At the transition-state theory on r2SCAN+rVV10 (no better than guessing on published processes) level, the initial uptake of MoCl5 after the inhibitor acetic acid (100 Pa; a layer with a one-molecule gap in each cell wherever it stays) on bare TiN(100) against amorphous SiO2 terminated by 4.1 OH per nm² (precursor pressure of 10 Pa) (remark: this method missed its lab check on sticking probabilities; first steps on ideal surfaces, not a film's selectivity; one patch of a glass that a learned potential made; the slab has a lower form; this approach missed its lab check on selectivity; uptake on TiN(100) is rough) shows an orders of magnitude in uptake-rate ratio, TiN(100) over SiO2, at 250 °C of 6.4.